DFT results

* Sc2CoIr5B2(110) (space group P4/mbm): DFT (r2SCAN) specific surface energy 2.41 J m-2
* CaCu3Al2(30-31) (space group P6/mmm): DFT (r2SCAN) specific surface energy 1.30 J m-2
* Y2Cu17 (space group R-3m), (01-15) surface: DFT (r2SCAN) specific surface energy 1.63 J m-2
* CdAlSbTe (space group R3m), (11-20) surface: r2SCAN+rVV10 specific surface energy 0.52 J m-2
* BaPt2Al5 (space group Immm), (100) surface: DFT (r2SCAN) specific surface energy 1.28 J m-2
* La2Pd4Ga3(131) (space group Cmce): DFT (r2SCAN) specific surface energy 1.05 J m-2
* Ag2CuSbSe4 (space group I-42m), (111) surface: r2SCAN+rVV10 specific surface energy 0.40 J m-2
* Sr6P3N(010) (space group P2_1/c): DFT (r2SCAN) specific surface energy 0.60 J m-2
* AgCd2AlTe4(110) (space group I-42m): DFT (r2SCAN) specific surface energy 0.30 J m-2
* YZr2N3(01-12) (space group P-3m1): DFT (r2SCAN) specific surface energy 1.45 J m-2
* Tb2Ir2Si(100) (space group C2/c): DFT (r2SCAN) specific surface energy 1.54 J m-2
* Sr3AgO4(100) (space group Pm-3m): DFT (r2SCAN) specific surface energy 0.58 J m-2
* ThCoGa (space group P-62m), (20-21) surface, no spin: DFT (r2SCAN) specific surface energy 1.40 J m-2
* A15 Zr3Sn(321): DFT (r2SCAN) specific surface energy 1.63 J m-2
* Ti3Sn2O10(110) (space group Cmm2): DFT (r2SCAN) specific surface energy 1.11 J m-2
* SrAu2SnS4(001) (space group I222): DFT (r2SCAN) specific surface energy 0.07 J m-2
* Ni4Be3Ge(001) (space group P4/mmm), NM calculation: r2SCAN+rVV10 specific surface energy 2.20 J m-2
* Gd2Co2Al(001) (space group Immm): DFT (r2SCAN) specific surface energy 1.05 J m-2
* Ho3Tl5(310) (space group Cmcm): DFT (r2SCAN) specific surface energy 0.83 J m-2
* RuIn3Al8Sb12(10-1) (space group P1): r2SCAN+rVV10 (remark: may be polar) specific surface energy 0.77 J m-2
* CeIrZn2(112) (space group Cmcm): DFT (r2SCAN) specific surface energy 1.14 J m-2
* Fe6SiB2(101) (space group Immm): DFT (r2SCAN) specific surface energy 2.43 J m-2
* alpha-molybdenum digermanide(101): RPBE specific surface energy 1.49 J m-2
* Pd5Ag2Bi(101) (space group I4/mmm): DFT (r2SCAN) specific surface energy 1.30 J m-2